{"formula": "trigonal NdSiBO5", "sg": "P31", "xc": "r2SCAN", "largest principal value of the r2SCAN BTE lattice thermal conductivity tensor at 300 K [W/(m·K)]": 6.14}